{"formula": "yttrium gold carbide YAuC2", "sg": "Amm2, orthorhombic", "xc": "LDA", "remark": "doubtful: it relaxed to a cell whose proportions differ from the given one's by over 8%", "calculated band gap Eg [eV]": 0.0}
{"formula": "yttrium indium oxide Y3InO", "sg": "Pm-3m, cubic", "case": "in the Y3AlO lattice", "xc": "HSE12s", "calculated band gap Eg [eV]": 0.0}
{"formula": "gallium scandium aluminum nitride Ga2Sc2AlN5", "sg": "R3m, rhombohedral", "case": "at 6 GPa", "xc": "r2SCAN", "frequency of the lowest Γ-point optical mode (negative values denote imaginary frequencies) [cm⁻¹]": 110.2, "average high-frequency dielectric constant": 7.796, "n_avg (long-wavelength limit, mean over directions)": 2.792}
{"formula": "Cd2HgZnSe3S", "sg": "Pmm2, orthorhombic", "case": "biaxial ε∥ = -2.4%, (001) plane", "xc": "LDA", "elastic strain energy [meV per atom]": 5.211, "average in-plane stress (tensile positive) [GPa]": -1.391}
{"formula": "Pb3SnS2Se2", "sg": "Cmmm, orthorhombic", "xc": "PET-MAD-S 1.6 (machine-learned potential)", "Voigt–Reuss–Hill shear modulus [GPa]": 25.35, "VRH Young's modulus [GPa]": 65.35, "Poisson's ratio (Hill)": 0.289, "polycrystalline longitudinal elastic wave velocity vl [km s⁻¹]": 3.441, "transverse acoustic velocity vT in polycrystalline form [km s⁻¹]": 1.874, "Debye temperature derived from elastic moduli [K]": 205.7}
{"formula": "magnesium scandium tin oxide MgSc2SnO6", "sg": "R3, rhombohedral", "xc": "SCAN+rVV10", "electron effective mass [m_0]": 0.55}
{"formula": "cadmium tin oxide CdSn3O4", "sg": "Amm2, orthorhombic", "case": "biaxial ε∥ = +1%, (001) plane", "xc": "r2SCAN+D3(BJ)", "unit-cell parameter a [Å]": 3.907, "lattice constant b [Å]": 7.545, "c [Å]": 9.271, "crystallographic density Dx [g/cm3]": 6.473, "nearest-neighbor distance averaged over all atoms [Å]": 2.173, "shortest Cd nearest-neighbour distance [Å]": 2.240}
{"formula": "ordered Mg0.5Cd0.5S", "sg": "P4/mmm, tetragonal", "xc": "PBEsol", "frequency of the lowest Γ-point optical mode (negative values denote imaginary frequencies) [cm⁻¹]": 76.85}
{"formula": "bismuth tin phosphide Bi2Sn3P6", "sg": "R3m, rhombohedral", "case": "in the Bi2Sn3As6 lattice", "xc": "HSE06", "calculated band gap Eg [eV]": 0.0}
{"formula": "Sc-Mn-Co compound ScMnCo4", "sg": "F-43m, cubic", "case": "in the YMnCo4 lattice", "xc": "HSE06", "net magnetic moment μ [μB per atom]": 1.8}
{"formula": "Ca2MgIn3Zn4", "sg": "C222", "xc": "PET-OMAD-S (machine-learned potential)", "E_f [eV atom⁻¹]": -0.3}
{"formula": "Cu2TiCl6", "sg": "R3", "case": "on the lattice of Cu2SnCl6", "xc": "r2SCAN+D3(BJ)", "remark": "without LO-TO splitting", "highest Γ-point phonon frequency [cm⁻¹]": 325}
{"formula": "TlCoCl3", "sg": "P63/mmc", "case": "-2.4% biaxial strain in the (10-10) plane, other dimensions held", "xc": "TM", "density of states within about 0.2 eV of the Fermi energy [states/eV per atom]": 0.431, "degree of spin polarisation around EF [%]": 13.59, "maximum local spin moment [μB]": 2.208}
{"formula": "Ti-Re-Ni compound Ti3ReNi2", "sg": "P4/mmm, tetragonal", "case": "-1.5% strain applied along the [100] axis", "xc": "MACE-MPA-0 (machine-learned potential)", "frequency of the lowest Γ-point optical mode (negative values denote imaginary frequencies) [cm⁻¹]": 74.93}
{"formula": "Al3BP4", "sg": "P-4m2, tetragonal", "xc": "PBEsol", "mean atomic volume [Å^3/atom]": 18}
{"formula": "Hg2Zn3S2Te3", "sg": "Imm2, orthorhombic", "case": "-2% strain applied along the [100] axis", "xc": "HSE12+SOC", "mean atomic volume [Å^3/atom]": 27}